C8H8Cl2CoN4S2 in C2/c
functional: r²SCAN+rVV10
E_form: -0.15 eV per atom

CoH8Mg2Na in P-3m1, trigonal
functional: r2SCAN
E_form: -0.26 eV per atom

Ce3Li3PuSe8 in R-3m, rhombohedral
functional: r²SCAN+rVV10
E_form: -1.83 eV per atom

AgBr3H4N in P-4m2, tetragonal
functional: r2SCAN
E_form: -0.51 eV per atom

C2H6CoO6 in P2_1/c, monoclinic
functional: r²SCAN+U+rVV10
E_form: -1.07 eV per atom

Bi2Hf3MnZr3 in P-62m, hexagonal
functional: r2SCAN
E_form: -0.23 eV per atom

Al2BaRh in Cmcm, orthorhombic
functional: r2SCAN
E_form: -0.65 eV per atom

Sc2Ta4In3C3 in C2/c
functional: r2SCAN
E_form: -0.62 eV per atom

AgCu2NbSe4 in P-42m, tetragonal
functional: r²SCAN+rVV10
E_form: -0.54 eV per atom

NiPd2I6 in C2/m
functional: r²SCAN+U+rVV10
E_form: -0.21 eV per atom

In3Sn in Immm, orthorhombic
functional: r2SCAN
E_form: 0.07 eV per atom

CoScSi2 in Pnma, orthorhombic
functional: r2SCAN
E_form: -0.68 eV per atom